DFT results

Compound; Symmetry; Method; C44 [GPa]; Polycrystalline Poisson's ratio ν (Hill average); Polycrystalline longitudinal sound velocity [km/s]; S-wave velocity of the polycrystalline material [km/s]; Debye temperature derived from elastic moduli [K]
MoCdInF6; P312, No. 149; PET-OMat-S (machine-learned potential); 10.43; 0.334; 3.173; 1.583; 197.3